[CCSD(T) with measured sublimation enthalpies] the reaction Mo(C6H6)(CO)3(g) + O3(g) → Mo(s) + C6H6(g) + 3 CO2(g): reaction enthalpy at 298 K = -9.45 eV
[ωB97M(2) with measured sublimation enthalpies] reaction Ru(cymene)(tmm)(g) + 14 (CH3)2NNH2(g) → Ru(s) + 14 CH3NCH2(g) + 14 HCN(g) + 24 H2(g), cymene: p-cymene, tmm: trimethylenemethane (remark: the same calculation in ωB97M-V missed its lab check): reaction enthalpy at 298 K = 19.11 eV
[CCSD(T) with measured sublimation enthalpies] reaction Rh(C2H4)2Cp(g) + 9 HCOOH(g) → Rh(s) + 18 CO(g) + 31/2 H2(g): reaction enthalpy at 298 K = 11.97 eV